DFT results

PBEsol+DMFT at 600 K gives Mn2TiO4 (space group P4322) a magnetic-ion share of the DMFT DOS at the gap edge where that share is smaller (0 if gapless or if a wide band sets the gap) of 2 %.
HSE06 predicts that Ca7Ge3N2 (space group Cmmm) has a theoretical band gap of 0.00 eV.
r²SCAN+D4 gives ZrAsTe (space group Immm) a compression modulus of 71 GPa.
r2SCAN gives Sc3Ni3Ga(132) surface (space group Cmcm) (spin polarization neglected) a surface energy γ of 1.68 J m-2.
r2SCAN gives CdAsP(121) surface (space group I212121) a surface energy γ of 0.59 J m-2.
r2SCAN predicts that Li6OsN4 (space group P42/nmc) has a theoretical density of 4.46 g/cm^3, an energy relative to the most stable decomposition products of -33 meV atom⁻¹ and a cohesive energy (E_coh) of 3.85 eV/atom.
r2SCAN predicts that MgBe2Te3(22-1) surface (space group Cc) has a surface energy γ of 0.49 J m-2.
HSE06 predicts that AlSiCN (space group Pmn21) has a theoretical lowest direct bandgap of 4.78 eV.
r2SCAN gives MgMnGe (space group P4/nmm) a rigidity modulus of 45 GPa and a modulus of elasticity of 111 GPa.
r2SCAN gives ZrTiZnN (space group Cmcm) a magnetic moment of 0.00 Bohr magnetons per atom.
r²SCAN+rVV10 predicts that the (012) surface of C4N4S3 (space group Pbcn) has a surface energy γ of 0.19 J m-2.
In experiments on ZrS3 (P21/m), the density is 3.82 g/cm³. r²SCAN+rVV10 gives zirconium trisulphide (ZrS3) (space group P21/m) a theoretical density of 3.72 g/cm^3, an energy relative to the most stable decomposition products of -92 meV atom⁻¹ and a cohesive energy (E_coh) of 5.24 eV/atom.
r2SCAN gives the (101) surface of dipotassium trithionate (K2S3O6) (space group Pnma) a surface energy γ of 0.21 J m-2.
r2SCAN gives CaY6S8 (space group Fm-3m) a theoretical density of 4.09 g/cm^3, an energy relative to the most stable decomposition products of 11 meV atom⁻¹, a cohesive energy (E_coh) of 5.72 eV/atom and a DOS(EF) of 0.27 per eV per atom.
r2SCAN gives NiCrTiS4 (space group Cm) a mean atomic volume of 16.3 Å3/atom.
r2SCAN predicts that the (10-11) surface of Mg2Cr3TiS8 (space group R-3m) has a surface energy γ of 0.83 J m-2.